Calculated properties

r²SCAN gives trigonal ordered AlSe0.75S0.25 (P3m1) ((0001)-plane biaxial strain: -1.5%) a direction-averaged hole mass m_h (harmonic mean) of 0.501 m₀.

GGA-PBE predicts that tetragonal PbTiO3 (P4mm) (+1.5% uniaxial deformation along [110]) has a direction-averaged hole mass m_h (harmonic mean) of 0.594 m₀, a ΔE vs. the undeformed cell of 1.587 meV atom⁻¹ and a uniaxial tensile stress (negative in compression) of 2.377 GPa.

GGA-PBE predicts that 8H-ZnS has a direction-averaged hole mass m_h (harmonic mean) of 0.396 m₀. As measured, ZnS (phase not stated) has a hole mass of 0.58 m_e.

PBE+D3(BJ) predicts that monoclinic Au2H2PCl (Pm) (remark: doubtful) has a direction-averaged hole mass m_h (harmonic mean) of 0.209 m₀.

GGA-PBE gives tetragonal MgLa2O4 (I4/mmm) a direction-averaged hole mass m_h (harmonic mean) of 1.977 m₀.

GGA-PBEsol gives tetragonal ordered Cd0.5Zn0.5Te (P-4m2) ((110)-plane biaxial strain: +1.2%) a direction-averaged hole mass m_h (harmonic mean) of 0.148 m₀, a ΔE vs. the undeformed cell of 1.406 meV atom⁻¹ and a mean biaxial stress (tension positive) of 0.600 GPa.

r2SCAN+D3(BJ)-ATM predicts that beta-InSe ((0001) in-plane biaxial strain of -4.5%, no out-of-plane cell relaxation) has a direction-averaged hole mass m_h (harmonic mean) of 0.315 m₀, a ΔE vs. the undeformed cell of 38.26 meV atom⁻¹ and a mean biaxial stress (tension positive) of -5.020 GPa. Experimentally, unstrained InSe (γ, R3m) has a hole mass of 0.73 m_e (in the basal plane, photoluminescence).

PW91 predicts that SnSi4C5 (P3m1) has a direction-averaged hole mass m_h (harmonic mean) of 0.604 m₀.

r²SCAN predicts that InScAl2N4 (Cm) has a direction-averaged hole mass m_h (harmonic mean) of 1.317 m₀.

RPBE predicts that cubic perovskite PbSnO3 (Pm-3m) (remark: doubtful: the gap is so narrow that the bands may be inverted) has a direction-averaged hole mass m_h (harmonic mean) of 1.642 m₀.

GGA-PBEsol gives orthorhombic CrCl2 (Pnn2) a direction-averaged hole mass m_h (harmonic mean) of 6.082 m₀ and a maximum local spin moment of 3.241 μ_B. In the lab, CrCl2 (distorted rutile, Pnnm) shows an ordered moment of 3.86 μB (for Cr).

rev-vdW-DF2 predicts that α-MgSO4 ((001)-plane biaxial strain: -1.5%) (remark: doubtful) has a direction-averaged hole mass m_h (harmonic mean) of 1.950 m₀.

PBE+D3(BJ) predicts that tetragonal Al4Sb2AsP (P-42m) has a direction-averaged hole mass m_h (harmonic mean) of 0.202 m₀.

RPBE+D3 gives KInP2S7 (C2) (remark: doubtful) a direction-averaged hole mass m_h (harmonic mean) of 1.305 m₀.

WC predicts that ZnO has a direction-averaged hole mass m_h (harmonic mean) of 0.403 m₀. When it is measured, the hole mass is 0.59 m_e (wurtzite, single value).

LAK predicts that SrPbHf2O6 (Pmm2) (remark: doubtful) has a direction-averaged hole mass m_h (harmonic mean) of 1.755 m₀.

GGA-PBE predicts that trigonal ordered Mg0.375Zn0.625O (P3m1) (+1% uniaxial deformation along [1-100]) has a direction-averaged hole mass m_h (harmonic mean) of 0.854 m₀, a ΔE vs. the undeformed cell of 0.499 meV atom⁻¹ and a uniaxial tensile stress (negative in compression) of 1.284 GPa.

GFN1-xTB (tight binding) gives orthorhombic Ag3Cl2Br (Immm) a direction-averaged hole mass m_h (harmonic mean) of 0.952 m₀, an isotropic shear modulus μ (Hill approximation) of 7.45 GPa, a Young's modulus E in the Hill approximation of 21.44 GPa, a Hill-averaged Poisson ratio of 0.439 and a polycrystalline longitudinal elastic wave velocity v_l of 3.452 km/s.

WC predicts that tetragonal ordered PbS0.5Se0.5 (P4/nmm) ((001) in-plane biaxial strain of +1.5%, no out-of-plane cell relaxation) has a direction-averaged hole mass m_h (harmonic mean) of 0.129 m₀.

LDA predicts that monoclinic ordered W0.25Mo0.75Se3 (Pm) has a direction-averaged hole mass m_h (harmonic mean) of 0.422 m₀.

GGA-PBEsol predicts that cubic RbSrLaMoO6 (F-43m) (remark: doubtful) has a direction-averaged hole mass m_h (harmonic mean) of 2.002 m₀.

GGA-PBEsol gives LiZnPO4 (I-4) a direction-averaged hole mass m_h (harmonic mean) of 2.703 m₀.

GGA-PBEsol gives trigonal TiGeSi2O8 (P3m1) (pressure: 15 GPa) (remark: doubtful) a direction-averaged hole mass m_h (harmonic mean) of 1.755 m₀.

PBE+D3(BJ) predicts that chalcopyrite LiInS2 has a direction-averaged hole mass m_h (harmonic mean) of 0.582 m₀.

r²SCAN gives In3GaP4 (Pmm2) (+3% biaxial strain in the (001) plane) a direction-averaged hole mass m_h (harmonic mean) of 0.177 m₀.

GGA-PBE gives a freestanding sheet of Hf2Zr2Se3S5 (in-plane ε_xx = ε_yy = +3%) a direction-averaged hole mass m_h (harmonic mean) of 0.231 m₀, a ΔE vs. the undeformed cell of 17.51 meV atom⁻¹ and an avg. in-plane σ_2D (tension > 0) of 2.314 N/m.

GGA-PBE gives monoclinic CdHgZn2Te4 (Cm) (+1% uniaxial deformation along [010]) a direction-averaged hole mass m_h (harmonic mean) of 0.093 m₀, a ΔE vs. the undeformed cell of 0.413 meV atom⁻¹ and a uniaxial tensile stress (negative in compression) of 0.433 GPa.

GGA-PBEsol predicts that Ga4Al3P7 (Cm) (on the lattice of Ga4Al3As7) has a direction-averaged hole mass m_h (harmonic mean) of 0.222 m₀.

GGA-PBEsol predicts that tetragonal Pb2HfSnO6 (P4/mmm) (remark: doubtful) has a direction-averaged hole mass m_h (harmonic mean) of 0.509 m₀.

LDA predicts that trigonal GaVC2 (P3m1) has a direction-averaged hole mass m_h (harmonic mean) of 0.735 m₀.

GGA-PBEsol predicts that rhombohedral Sc2InGaO6 (R-3) (R-3-type order, 100% pairs of dissimilar atoms) (remark: doubtful) has a direction-averaged hole mass m_h (harmonic mean) of 1.753 m₀.

LDA (VWN) predicts that trigonal LaY2ScO6 (P3m1) (remark: doubtful) has a direction-averaged hole mass m_h (harmonic mean) of 1.476 m₀.